Computed values

According to PET-OMat-S (machine-learned potential), Ni4AgCuSnSb in I-4m2 has a shear modulus (Hill average) of 33.28 GPa, a Young's modulus (Hill average) of 92.33 GPa, a highest zone-centre vibration of the computed cell of 234.5 cm⁻¹ and a Poisson's ratio (Hill average) of 0.387.
At the GGA-PBE level, the (0001) surface of corundum-type In2O3 in R-3c (9.8 Å film) shows a mean distance to the nearest neighbour of 2.097 Å, a distance between the film's outermost nuclei of 7.567 Å and a shortest distance between two atoms of 2.004 Å.